First-principles data

r2SCANh run on Hf4ZrSSe9 [P3m1] finished: calculated largest gap near EF = 1.268 eV, calculated E_LUMO − E_HOMO = 1.268 eV
BEEF-vdW run on Ti5Mo3C2N2 [C2, no. 5], neutral molybdenum vacancy defect (next to 1 C and 2 N), 36-atom simulation cell finished: mean density of states in a window of roughly ±0.4 eV centred on EF = 0.633 states/eV per atom
MACE-MPA-0 (machine-learned potential) run on stannite CuZn2InS4 [I-42m, no. 121], mercury replacing zinc, on 1 of 8 sublattice sites finished: energy of substitution = 1.4 eV
r2SCAN+D3(BJ) run on ZnGaAsS [R3m, no. 160], (11-20) slab, 9.8-Å-thick slab finished: ionisation energy = 5.6 eV
PBEsol+DMFT run on FeRhS4 [P2_1/c, no. 14], (010) slab, 5.5-Å-thick slab finished: largest long-lived d-shell local moment in the paramagnetic state = 0.477 Bohr magnetons, largest instantaneous d-shell moment m_inst = 1.622 Bohr magnetons, effective mass enhancement = 1.509
LDA run on Ta2RuNiSi2 [R3m, no. 160], neutral silicon on the nickel site, 24-site supercell, all Δμ = 0 relative to the elemental phases (remark: doubtful: it includes the strain energy of another functional's geometry) finished: defect formation enthalpy ΔHf = 3.6 eV
SOGGA run on CoPtNi6 [P4/mmm, no. 123], neutral platinum on the nickel site (next to 4 Co and 8 Ni), 32-atom simulation cell finished: mean density of states in a window of roughly ±0.4 eV centred on EF = 1.401 states/eV per atom, degree of spin polarisation around EF = -57.17 %, total spin magnetic moment of the cell = 23.19 Bohr magnetons, largest local magnetic moment (spin contribution) = 1.769 Bohr magnetons
r2SCAN run on Bi3PS3 [P21/m], (010) surface, 10.2 Å film finished: electron affinity χ = 4.6 eV
PBEsol run on BaMgAgGa [R3m], (11-20) surface, 7.0 Å film finished: surface energy = 0.7 J/m²
LDA run on Ge2N2O [Cm, no. 8], rhodium replacing germanium, on 1 of 12 sublattice sites (remark: doubtful: it includes the strain energy of another functional's geometry) finished: energy of substitution = 4.8 eV
HSE06 run on Sc3Zr3MnSb2 [P-62m, no. 189], neutral manganese on the zirconium site, 27-site supercell, all Δμ = 0 relative to the elemental phases (remark: doubtful: it includes the strain energy of another functional's geometry) finished: defect formation enthalpy ΔHf = 0.0 eV
r2SCAN+rVV10+SOC run on Rh5CuAl6 [Immm] (remark: doubtful: it includes the strain energy of another functional's geometry) finished: formation energy = -1.0 eV atom⁻¹
r2SCAN+SOC run on Zr4Ru [I4/m, no. 87] finished: mean density of states in a window of roughly ±0.2 eV centred on EF = 1.055 states/eV per atom
r2SCAN+D3(BJ) run on KAgRuF6 [P312, no. 149], neutral potassium self-interstitial, 27-atom simulation cell finished: total spin magnetic moment of the cell = 5 Bohr magnetons, largest local magnetic moment (spin contribution) = 1.137 Bohr magnetons
HSE06 run on CdHg4S5 [Cm, no. 8] finished: unit-cell parameter a = 13.87 Å, lattice parameter b = 4.186 Å, lattice parameter c = 10.24 Å, volumetric mass density = 6.900 g/cc, average distance from each atom to its closest neighbor = 2.558 Å, β angle of the conventional unit cell = 119.5 degrees
r2SCAN run on Sc3Zn4Si2 [P-62m], (10-10) surface, 11.1 Å film finished: work function Φ = 3.4 eV